First-principles data

Sc3In4GaBAl3N12 [P3, No. 143], neutral lithium in an interstitial position, 24-atom host supercell / DFT-PBEsol / maximum host-atom displacement Δr_max 0.225 Å
Sr2HfSnO6(100) surface [I4/m, No. 87], 5.8 Å thick film / DFT-PBE / mean NN distance 2.099 Å / extent of the slab's atomic coordinates along the surface normal 4.926 Å / min. internuclear distance 1.920 Å
1T-TiTe2 [P-3m1], neutral Te vacancy, 27-atom cell / vdW-DF-cx / DOS within ~0.4 eV of E_F 0.639 states/eV per atom
CeNi2GaAs(100) surface [I4mm, No. 107], 8.1 Å thick film / DFT-r2SCAN (remark: doubtful) / DOS within ~0.2 eV of E_F 1.386 states/eV per atom